First-principles data

K3ReH6 in Fm-3m by DFT (r2SCAN) → nearest-neighbour Re–H distance 1.77 Å, nearest-neighbour K–H distance 2.50 Å